Task: estimate the rev-vdW-DF2 result for a neutral Mg vacancy defect in MgCdSSe (space group P3m1, trigonal) (36-atom host supercell) (remark: doubtful).
Answer: net spin magnetization integrated over the cell 0.197 μB and largest atomic spin magnetic moment 0.024 μB

Task: estimate the DFT (PBE) result for a neutral Al vacancy defect (site 2 of 2) in BaPbAl4Te8 (space group P422, tetragonal) (28-atom host supercell).
Answer: net spin magnetization integrated over the cell 0.994 μB and largest atomic spin magnetic moment 0.172 μB

Task: estimate the PBE+D3(BJ) result for a neutral P vacancy (next to 2 Al and 2 Ga) in Ga4AlP3As2 (space group Cm) (30-atom cell) (remark: doubtful: the moment doesn't fit the electron count, so bands are partly filled on this k-mesh).
Answer: net spin magnetization integrated over the cell 0.768 μB and largest atomic spin magnetic moment 0.071 μB

Q: What does RPBE give for a neutral Sn vacancy defect in sodium orthostannate (Na4SnO4) (space group P-1, triclinic) (36-atom host supercell)?
A: The net spin magnetization integrated over the cell is 4 μB and the largest atomic spin magnetic moment is 0.984 μB.

Q: What does DFT (PBEsol) give for a neutral Ga vacancy defect (site 2 of 3) in Ga3AlN4 (space group Cm, monoclinic) (32-atom host supercell) (remark: doubtful)?
A: The net spin magnetization integrated over the cell is 2.985 μB.

Q: What does RPBE+D3 give for Te substituting for I in KI (space group Immm) (under -2.25% of biaxial strain in the (110) plane, 12.5% Te)?
A: The net spin magnetization integrated over the cell is 1 μB and the largest atomic spin magnetic moment is 0.342 μB.

Q: What does DFT (PBEsol) give for the neutral H interstitial in Mg4AlNbO8 (space group I-4, tetragonal) (28-atom host supercell)?
A: The net spin magnetization integrated over the cell is 0.926 μB and the largest atomic spin magnetic moment is 0.564 μB.

Task: estimate the r2SCAN+D4 result for a neutral Ga vacancy in In3GaSe3S (space group P3m1) (32-atom cell) (remark: doubtful).
Answer: net spin magnetization integrated over the cell 1 μB

Task: estimate the DFT (r2SCAN) result for a neutral N vacancy defect (next to 3 Si) in Ge3Si3N8 (space group P-6, hexagonal) (28-atom host supercell).
Answer: net spin magnetization integrated over the cell 1 μB and largest atomic spin magnetic moment 0.106 μB

Q: What does revTPSS give for a neutral Al vacancy defect in aluminium nitride (AlN) (36-atom host supercell)?
A: The net spin magnetization integrated over the cell is 3 μB and the largest atomic spin magnetic moment is 0.434 μB.

Task: estimate the mBJ result for a Bi substitutional on Hf in ZrHfO4 (space group I-4m2, tetragonal) (1 in every 5 substituted).
Answer: net spin magnetization integrated over the cell 1 μB and largest atomic spin magnetic moment 0.175 μB

Q: What does revPBE give for a Se substitutional on I in silver monoiodide (AgI) (space group I-4m2, tetragonal) (+3% biaxial strain in the (001) plane, 1/16 doping) (remark: doubtful)?
A: The net spin magnetization integrated over the cell is 0.001 μB and the largest atomic spin magnetic moment is 0.000 μB.